At the r²SCAN level, the C$_{\mathrm{O}}$ defect in ordered Hf$_{0.5}$Zr$_{0.5}$O$_2$ (Pc) (on the O site with 2 Hf + 2 Zr neighbours at a mean 2.19 Å, net spin 0 μB at charge +2 and 1 μB at charge +1, in a metastable form at charge +1) (remark: it has rearranged away from the named sites; one charge is never the lowest (negative U); from an extrapolated curve; such values missed their lab check) shows a reorganisation energy λ for q = +1, starting at the q = +2 equilibrium geometry of 0.90 eV and a Huang–Rhys factor S for relaxation in charge state +1 from the geometry of charge state +2 of 28.
According to r²SCAN, Ge on Si's site next to Sn on Si's site in α-quartz SiO2 (P3221) (net spin 1 μB at charge -1 and 0 μB at charge -2) (remark: the same atoms are lower as another defect; such values missed their lab check) has a reorganisation energy λ for q = -1, starting at the q = -2 equilibrium geometry of 1.43 eV, a Huang–Rhys factor S for relaxation in charge state -1 from the geometry of charge state -2 of 42, an effective phonon energy ħΩ in charge state -1, along the -1/-2 configuration coordinate of 28 meV, a reorganisation energy λ for q = -2, starting at the q = -1 equilibrium geometry of 1.37 eV, a Huang–Rhys factor S for relaxation in charge state -2 from the geometry of charge state -1 of 39 and an effective phonon energy ħΩ in charge state -2, along the -1/-2 configuration coordinate of 28 meV.